The reaction O-H* + Mo(PhEt)2 → O-Mo(PhEt)(PhEt·H)* (Mo(PhEt)2 = bis(ethylbenzene)molybdenum) at a full inhibitor layer of (dimethylamino)trimethylsilane (bound by SiMe3(NMe2) + H* → SiC3H9* + C2H7N; 2.7 per nm²), less one molecule per cell, on a-Al2O3 slab with 7.2 surface OH per nm² (1.11 nm² cell, gas at 10 Pa) was studied in transition-state theory on HSE06-D3(BJ)//r2SCAN+rVV10 (remark: not checked against measurements; crowded by its periodic images; one patch of a glass that a learned potential made; the slab has a lower form; with estimated vibrations), where its Arrhenius activation energy of the reaction from the adsorbed state (250 °C) equals 1.88 eV, its log10 of the rate constant of the reaction from the adsorbed state in s⁻¹ (250 °C) equals -5.9 and its log10 of the forward rate per site in s⁻¹, ignoring the reverse reaction (250 °C) equals -11.1.
the reaction Mo(CH3NCH2)(N(CH3)2)* → Mo(N(CH3)2)* + CH3NCH2* on Mo(111) was studied in RPBE//rev-vdW-DF2, where its activation barrier from the adsorbed reactant equals 0.48 eV.
Within r2SCAN+rVV10, a full inhibitor layer of ethanethiol (bound by EtSH + NH2* → C2H5S* + NH3) on amorphous Si3N4 surface with 4.3 NH2 nm⁻² and 4.3 NH nm⁻² (1.16 nm² cell, 3.4 molecules per nm²) (remark: one patch of a glass that a learned potential made; the slab has a lower form; this layer may not form) is found to have a diameter of the widest opening once the most weakly held molecule is removed of 4.9 Å, a fraction of the surface covered by the molecules' van der Waals spheres of 0.76, a diameter of the widest opening of 2.5 Å and a mean height of the molecules' top atoms above the surface of 2.5 Å.
tetragonal Pb2Pt [I4/mcm] (r2SCAN structure) was studied in r2SCAN + SOC, where its ballistic conductance per area (across the (001) plane) equals 0.408 ×10¹⁵ S/m², its ballistic conductance per area (across the (100) plane) equals 0.523 ×10¹⁵ S/m², its ballistic conductance per area (across the (110) plane) equals 0.515 ×10¹⁵ S/m², its ballistic conductance per area (across the (101) plane) equals 0.455 ×10¹⁵ S/m² and its ballistic conductance per area (across the (111) plane) equals 0.473 ×10¹⁵ S/m².
Within HISS, interstitial hydrogen near the interfaces of SiO2 with the two polar faces of GaN (0.1 Å into the amorphous SiO2 from interface 2, the N face, (000-1), of GaN against SiO2, bonded to 1 N at charge +1, bonded to 1 Si at charge -1) (remark: one site in one model; one charge is only metastable; the H stays a proton, with its electrons on the stack's own atoms; the same calculation in HSE06 missed its lab check) is found to have a transition level above valence band of GaN (+1/0) of 4.44 eV.
Cleavage fracture on a (0001) plane decorated with Li_Ru substitutional defects in hexagonal Ru [P63/mmc] (3.95 Li per nm² or 1 per 4 primitive cells of the plane, neutral cell, cut between atomic planes 2.13 Å apart) was studied in PBEsol on rescaled r2SCAN geometries (remark: the same calculation in r2SCAN missed its lab check), where its change in the relaxed work of separation per Li atom (its segregation energy from the crystal to the new surface, negative if it embrittles) equals -1.37 eV and its relative change in the relaxed work of separation (from the pure crystal's) equals -14.3 %.
Within r2SCAN-D4//ωB97X-D3(BJ), cleavage of the InCl(NSi2H6)–Cl bond in gas-phase InCl2(NSi2H6) (remark: not checked against measurements) is found to have a bond dissociation energy at 0 K of 3.71 eV.
A Cr_i-Al_Si pair in c-Si (charge 0, spin 5/2, about C3v symmetry, nucleus: Cr with 9 Si at 2.50 to 2.77 Å and 1 Al at 2.51 Å, part of the defect and with the most spin) was studied in PBEsol on HSE06 geometries (remark: transition-metal guests' couplings missed their lab check; the orbital term is left out, and may be large), where its isotropic ⁵³Cr hyperfine coupling a equals 13.5 MHz and its axial ⁵³Cr hyperfine coupling b (A∥ = a + 2b) equals 0.24 MHz.
Within PBEsol ΔSCF on r2SCAN+rVV10 geometries, a Cl atom (bonded to Ta, and to Al of the surface; one of 4 alike) of intact adsorbed TaCl5 on clean NiAl(110) (coverage 1.08 per nm²) (remark: its lab check passed, but had no case like this) is found to have a core-level Cl 2p3/2 binding energy (from the Fermi level, calibrated to one measured line) of 198.96 eV.
Within ωB97M-V//ωB97X-D3(BJ), the gas-phase dissociation TaO(OMe)⁺ → Ta(OMe) + O⁺ (remark: not checked against measurements) is found to have a dissociation energy at 0 K of 14.43 eV.
Within PBE0-D3(BJ), gaseous TiH is found to have an energy of the broken-symmetry doublet relative to the quartet of 54.8 kJ/mol.
Within ωB97M-V//ωB97X-D3(BJ), gaseous InMe2(NH2) (name: amidodimethylindium) is found to have a root-mean-square radius of the extra electron's orbital in the relaxed anion of 2.5 Å.